{"formula": "SnBi2Sb", "sg": "C2/m", "xc": "optPBE-vdW", "near-Fermi-level density of states (DOS, window half-width ≈ 0.4 eV) [states/eV per atom]": 0.582}
{"formula": "Sc3Ag3InSe8", "sg": "R-3m", "xc": "DFT (PBEsol)", "near-Fermi-level density of states (DOS, window half-width ≈ 0.4 eV) [states/eV per atom]": 0.412}
{"formula": "TiV2C2", "case": "thin film exposing the (11-20) face, thickness t ≈ 7 Å (ordered-cell indices), Mo substitution at the outermost Ti sites", "xc": "r2SCAN meta-GGA", "remark": "doubtful", "electron work function [eV]": 3.89}
{"formula": "Ti2Ni", "sg": "Fd-3m", "case": "Mo substituting for Ti (6-fold site), 1 in 16", "xc": "DFT (PBEsol)", "energy of substitution [eV]": 0.53}
{"formula": "Zr3Ti3GaSb2", "sg": "P-62m", "case": "neutral antimony interstitial (Sb(i)), 27-site supercell", "xc": "TM", "near-Fermi-level density of states (DOS, window half-width ≈ 0.4 eV) [states/eV per atom]": 0.702}
{"formula": "MnBi2Se4", "sg": "I41/amd", "case": "neutral Se vacancy, 28-atom cell", "xc": "HSE06 hybrid DFT", "total magnetization of the cell [μ_B]": 0.000, "largest on-site spin moment [μ_B]": 4.520}
{"formula": "Ga3AlNP3", "sg": "P3m1", "case": "neutral gallium interstitial (Ga(i)), 32-site supercell", "xc": "HSE06 hybrid DFT", "remark": "doubtful", "total magnetization of the cell [μ_B]": 0.500, "largest on-site spin moment [μ_B]": 0.152}
{"formula": "MnCr2Se4", "sg": "P-1", "case": "neutral selenium interstitial (Se(i)), 28-site supercell", "xc": "r2SCAN meta-GGA", "remark": "doubtful", "total magnetization of the cell [μ_B]": 0.295, "largest on-site spin moment [μ_B]": 4.044}
{"formula": "ordered GaAs0.6Sb0.4", "sg": "Cm", "case": "substitutional germanium on the antimony site (Ge(Sb)), substituted fraction x = 1/6", "xc": "vdW-DF2", "remark": "doubtful: it includes the strain energy of another functional's geometry", "energy of substitution [eV]": 0.34}
{"formula": "Mn6Rh5Pd", "sg": "Cmmm", "case": "(010) surface, 12.7 Å film", "xc": "r2SCAN meta-GGA", "calculated E_gap [eV]": 0.00}
{"formula": "Y2CuSe(100)", "sg": "Cmcm", "case": "thickness t = 7.7 Å", "xc": "vdW-DF3-opt1", "near-Fermi-level density of states (DOS, window half-width ≈ 0.2 eV) [states/eV per atom]": 0.990}
{"formula": "Pt2CuS4", "sg": "P2/m", "case": "substitutional silver on the copper site (Ag(Cu)), 16.7% Ag doping", "xc": "GFN1-xTB (tight binding)", "calculated gap between the highest occupied and lowest unoccupied levels [eV]": 0.000}